{"formula": "am-InGaZnO4 with a surface OH concentration of 6.9 per nm²", "case": "surface Ga atom (bonded to 3 O, and to N of the adsorbate; 1.0 Å below the adsorbate-free surface's top heavy atom) beside reacted Ta(NMe2)5 (turned into C10H31N5Ta (with H from the slab, on Ga and O)), surface coverage 0.86 nm⁻²", "xc": "PBEsol ΔSCF on r2SCAN+rVV10 geometries", "remark": "its lab check passed, but had no case like this; one small patch, and a learned potential made the glass; the surface is metastable, as it has a lower form; its calibration, in a metal, may not carry over; other products may be lower", "Ga 2p3/2 XPS binding energy referred to the vacuum level of the surface before adsorption and calibrated to a single measured peak [eV]": 1121.79}
{"formula": "pristine GaAs (110) facet", "case": "surface Ga atom (bonded to 3 As, and to Cl of the adsorbate; 0.2 Å below the adsorbate-free surface's top heavy atom) beside reacted SiH2Cl2 (split into ClH2Si (on As) and Cl (on Ga)), surface coverage 0.74 nm⁻²", "xc": "HSE06 ΔSCF on r2SCAN+rVV10 geometries", "remark": "its lab check passed, but had no case like this; its calibration, in a metal, may not carry over; other products may be lower", "Ga 2p3/2 XPS binding energy referred to the vacuum level of the surface before adsorption and calibrated to a single measured peak [eV]": 1122.01}